Computed values

1. the transition state of the gas-phase ligand exchange MoF5 + SiH3N(CH3)2 → Mo(N(CH3)2)F4 + SiH3F, doublet path: ωB97X-V r(Si–F) for the bond being formed 1.78 Å, BO_Mayer(Si–F) of the forming bond 0.62
2. product complex (PC) for the ligand exchange ZrH₂F₂(g) + SiH₄(g) → ZrH₃F(g) + SiH₃F(g), singlet state: ωB97X-D3(BJ) r_Si–F (bond formed during the reaction) 1.66 Å, MBO(Si–F) for the bond formed during the reaction 0.83
3. reactant-side complex (gas-phase ligand exchange, SiF(CH₃)₃ + Al(CH₃)₃ → Si(CH₃)₄ + Al(CH₃)₂F), singlet state: ωB97X-D3(BJ) Si–F distance (bond broken in the reaction) 1.67 Å, Mayer bond order of the Si–F bond broken in the reaction 0.82, Al–C distance (bond broken in the reaction) 1.97 Å, Mayer bond order of the Al–C bond broken in the reaction 1.02, r_Si–C (bond formed during the reaction) 3.76 Å, MBO(Si–C) for the bond formed during the reaction 0.00
4. gaseous SiF3(hmds)⁺, doublet, cation of: (bis(trimethylsilyl)amino)trifluorosilane: ωB97X-D3(BJ) distance from central Si to ligand F 1.562 Å, distance from central Si to ligand N 1.765 Å, smallest F-Si-F angle (at the central atom) 109 degrees, largest F-Si-F angle (at the central atom) 113 degrees, smallest F-Si-N angle (at the central atom) 107 degrees, largest F-Si-N angle (at the central atom) 111 degrees
5. gas-phase ligand-exchange TS for WH₂F₄ + SiH₄ → WH₃F₃ + SiH₃F, on the singlet potential energy surface: ωB97X-D3(BJ) (remark: a structure keeps a stray imaginary mode) r(Si–F) for the bond being formed 1.82 Å, BO_Mayer(Si–F) of the forming bond 0.61
6. product complex (PC) for the ligand exchange NbH₂F₃(g) + SiH₄(g) → NbH₃F₂(g) + SiH₃F(g), singlet state: ωB97X-D3(BJ) r_Si–F (bond formed during the reaction) 1.64 Å, MBO(Si–F) for the bond formed during the reaction 0.89
7. intermediate in the aqueous cleavage of the Si-F bond of Si(OH)3-F by water, 1 further explicit water, in pure water, associative path; at this point: adduct: B3LYP-D4/C-PCM Si–F distance to the leaving group 1.699 Å
8. the gas-phase ligand exchange RhF6 + SiH(CH3)3 → RhHF5 + SiF(CH3)3: ωB97X-D3(BJ) Si–F internuclear separation for the new bond in the second-listed product 1.62 Å, second-product Mayer bond order for the newly created Si–F bond 1.07, Hirshfeld charge on Si in the second product 0.45 e
9. gas-phase ligand-exchange TS for WH₃(O)F + SiH₄ → WH₄(O) + SiH₃F, on the singlet potential energy surface: ωB97X-V r(Si–F) for the bond being formed 1.84 Å, BO_Mayer(Si–F) of the forming bond 0.57